Calculated properties

Q: What does r²SCAN give for ZrO(SeO4) (C2/c)?
A: The average volume per atom is 14.8 Å³ per atom.

Task: estimate the r²SCAN+U+rVV10 result for NaCa2CrCl8 (P2/m).
Answer: net magnetic moment μ 0.00 μB per atom

Q: What does r²SCAN+rVV10 give for C10H14CdN8O2 (No. 2)?
A: The elastic constant C11 is 27.2 GPa, the elastic constant C12 is 10.8 GPa, the elastic constant C13 is 12.0 GPa, the elastic constant C22 is 26.0 GPa, the elastic constant C23 is 9.2 GPa and the elastic constant C33 is 22.7 GPa.

Q: What does r²SCAN give for MoNiRh2 (No. 59)?
A: The formation energy from the elements is -0.21 eV per atom.

Task: estimate the r²SCAN+rVV10 shifted to the HSE06 gap result for C13H10N4 (Cc).
Answer: index of refraction at 24° to the a-axis for a wavelength of 589 nm 1.61, index of refraction along b at a wavelength of 589 nm 1.94 and refractive index at 589 nm at 24° to the c axis 6.45

Task: estimate the r²SCAN result for Al3CuNb2 (No. 166).
Answer: incompressibility 163 GPa

Task: estimate the r²SCAN result for Cs3CdH5 (I4/mcm).
Answer: electron band mass 0.86 m0

Q: What does r²SCAN give for Co3Fe13 (No. 123)?
A: The Fermi-level DOS projected onto Fe 3d orbitals (per eV per Fe atom) is 0.42 and the Fermi-level DOS projected onto Co 3d orbitals (per eV per Co atom) is 0.23.